Simulation summary

[HSE06] sodium chloride [P63/mmc]: calculated band gap E_g = 6.08 eV; vs observed: NaCl (NaCl type, Fm-3m): band gap = 8.5 eV
[optB88-vdW] Co1 Si1 Ti1 [P-62m]: mean atomic volume = 13.1 Å3/atom
[SevenNet-l3i5 (machine-learned potential)] Cr1 W4 [I4/m]: bulk modulus B_0 = 270 GPa
[GGA-PBEsol] BaSr2Cu6Ga3 [C2/m]: bulk modulus B_0 = 59 GPa
[HSE06] Al5 Ga2 P4 Sb3 [R3m]: electron band mass = 0.17 m_e
[r2SCAN+D3(BJ)] H2 Hf1 S1 [R-3m]: ΔE_f = -0.99 eV per atom
[PET-OMAD-S (machine-learned potential)] TiPt2Al [Fm-3m]: lowest Γ-point phonon frequency excluding acoustic modes (imaginary reported as negative) = -29.76 cm^-1
[GGA-PBEsol] C2 Ti1 V2 [Immm]: Debye temperature from elastic constants = 788.3 K